Calculated properties

Si (elemental silicon), Te–Sb complex (TeSi–SbSi), M_tot = 0 μ_B at q = +1, M_tot = 1 μ_B at q = 0
functional: DD-r2SCAN
remark: it has rearranged away from the named sites; depends on the cell's size; such values missed their lab check
PL FWHM (0 K, electron capture, initial charge +1): 0.06 eV
full width at half maximum of the emission band at 0 K for hole capture at charge 0: 0.07 eV